Calculated properties

According to PET-MAD-S 1.6+D3(BJ) (machine-learned potential), CdSe (P3_221, no. 154) has a formation energy of -0.67 eV/atom. When CdSe (wurtzite, P63mc) is measured, the formation enthalpy is -34.6 kcal/mol (298 K). According to SevenNet-l3i5 (machine-learned potential), PtB2O4 (C2/c) has a formation energy of -1.60 eV/atom. According to SCAN, BaRhInSn (R3m, no. 160) (remark: doubtful: it includes the strain energy of another functional's geometry) has a formation energy of -0.57 eV/atom. According to DFT-PBEsol, SnGe6Si (P3m1, no. 156) has a formation energy of 0.06 eV/atom.